DFT results

SnGeO₃ (R3̄), temperature: 900, bands: hse06, doping: 21; Boltzmann transport at a constant relaxation time (r2SCAN's bands fitted to HSE06's, with spin-orbit coupling); peak power factor with holes at 900 K for 10 fs 13.9 μW/(cm K²); peak power factor with holes at 900 K for 10 fs along the best axis 16.3 μW/(cm K²); ratio of the best axis's peak power factor with holes at 900 K to the worst axis's at that doping 1.3